{"compound": "rhombohedral Y₂Fe₃Al", "space_group": "#166", "method": "r²SCAN", "maximum atomic magnetic moment μ_max [μB]": 2.59, "volume magnetization μ_0M [T]": 0.00, "abs((N_↑ − N_↓)/(N_↑ + N_↓)) at E_F [%]": 0.00, "energy of the lowest non-ferromagnetic order relative to the ferromagnetic state [meV per magnetic atom]": -83}
{"compound": "tetragonal Ag₂CdGeS₄", "space_group": "#82", "method": "HSE06 with spin-orbit coupling where it matters, averaged at 300 K, over all directions", "HSE06 mean hole effective mass m_h* [m₀]": 1.26}
{"compound": "SrNiTeO6", "space_group": "P312", "method": "r2SCAN+U+rVV10", "bulk modulus B_0 [GPa]": 116}
{"compound": "hexagonal Zr₆CoGa₂", "space_group": "#189", "method": "r²SCAN", "remark": "the magnetic order is undecided", "maximum atomic magnetic moment μ_max [μB]": 0.11, "volume magnetization μ_0M [T]": 0.08, "abs((N_↑ − N_↓)/(N_↑ + N_↓)) at E_F [%]": 10, "energy of the lowest non-ferromagnetic order relative to the ferromagnetic state [meV per magnetic atom]": 2}
{"compound": "triclinic SrZnB₂O₅", "space_group": "#2", "method": "HSE06", "calculated band gap [eV]": 5.64}
{"compound": "tetragonal Ti₄Co₄Ge₇", "space_group": "#139", "system": "neutral Ti vacancy", "method": "r²SCAN", "net magnetic moment of the vacancy supercell relative to the pristine supercell [μB]": 0.84}
{"compound": "orthorhombic K₃InSb₂", "space_group": "#72", "method": "r2SCAN+rVV10", "formation energy from the elements [eV per atom]": -0.56}
{"compound": "Co12Ga3Ge", "space_group": "R-3m", "method": "r²SCAN", "D_calc [g/cm³]": 9.02, "decomposition energy ΔE_d (compound minus competing phases) [meV/atom]": 16, "cohesive energy of the solid [eV per atom]": 4.39, "DOS(E_F) [per eV per atom]": 0.75}
{"compound": "scheelite-type hafnium silicate", "method": "HSE06", "calculated band gap [eV]": 6.73, "observed": "HfSiO4 (amorphous): band gap 6.0 eV"}
{"compound": "monoclinic Cu₄CdSi₂S₇(111̄) surface", "space_group": "#9", "method": "r²SCAN", "specific surface energy [J/m^2]": 0.37}
{"compound": "orthorhombic LaGeBi", "space_group": "#63", "method": "r²SCAN", "modulus of rigidity [GPa]": 39, "Young's modulus [GPa]": 97}
{"compound": "tetragonal ZrNi₂Al₅(116) surface", "space_group": "#139", "system": "non-spin-polarized", "method": "r²SCAN", "electron work function [eV]": 4.22}